Simulation summary

With HSE06 ΔSCF on r2SCAN+rVV10 geometries, we obtain for a surface Zr atom (bonded to 4 O, and to Cl of the adsorbate; 0.9 Å below the adsorbate-free surface's top heavy atom) beside reacted SiMe3Cl (split into C3H9Si (on O) and Cl (on Zr)) on clean monoclinic ZrO2(001) surface (surface coverage 0.93 nm⁻²) (remark: its lab check passed, but had no case like this; the surface is metastable, as it has a lower form; its calibration, in a metal, may not carry over; other products may be lower; less sure for a transition metal in a compound) a Zr 3d5/2 binding energy (referenced to the vacuum level of the adsorbate-free surface, calibrated to one measured line) of 187.23 eV.